DFT results

HSE run on BaCu4O17P4Ti (P4/nmm) finished: calculated energy band gap = 4.14 eV
r²SCAN run on Ca2MnIr4Si3 (P-4m2) finished: calculated energy band gap = 0.00 eV
HSE run on AsBiMn2O6 (Pnma) finished: calculated energy band gap = 3.12 eV
HSE run on AsRhTe (P2_13) finished: calculated energy band gap = 1.02 eV
HSE run on Sr(BF4)Br (Pmn21) finished: calculated energy band gap = 6.14 eV
r²SCAN run on Al3Fe4 (I4/mmm) finished: calculated energy band gap = 0.00 eV
r²SCAN run on Cr5Sb4 (I4/m) finished: calculated energy band gap = 0.00 eV
HSE run on C12H8Cl2FeO4S8 (P-1) finished: calculated energy band gap = 0.65 eV